Q: What does PET-OMAD-S (machine-learned potential) give for neutral interstitial Al in AlIn2 (Fddd) (36-atom cell, In-rich)?
A: The E_form is 0.3 eV.

Task: estimate the r2SCAN result for AgZrMg (P4/nmm).
Answer: cell volume per atom 20 Å³/atom

Q: What does PET-OMat-S (machine-learned potential) give for Sn3Pd2Ni6Sb (Pmm2)?
A: The formation energy from the elements is -0.2 eV/atom.

Task: estimate the r2SCAN-L result for GaCu2NiSc4 (R-3m).
Answer: electronic density of states near the Fermi level (within about 0.2 eV) 0.718 states/eV per atom

Task: estimate the r2SCAN result for Si substituting for Al (next to 6 Al, 3 Mo and 3 Nb) in NbMo3Al2C2 (P3m1) (1 in 8).
Answer: length of lattice vector a 3.039 angstrom, c lattice constant 13.46 angstrom, ⟨d⟩ from the doped site to its 12 NNs 2.889 angstrom and per-atom volume change ΔV/V0 -0.725 %

Task: estimate the PBEsol result for Zr5C4N (Immm).
Answer: electronic density of states near the Fermi level (within about 0.4 eV) 0.181 states/eV per atom

Q: What does mBEEF give for In2MnZnF6 (Fm-3m)?
A: The calculated maximum gap around the Fermi energy is 2.799 eV and the calculated energy separation between the highest filled and lowest empty states is 2.799 eV.

Task: estimate the r2SCAN result for the (110) surface of Ru3PtGeSi3 (P4mm) (10.6 Å film) (remark: doubtful).
Answer: electronic density of states near the Fermi level (within about 0.2 eV) 0.301 states/eV per atom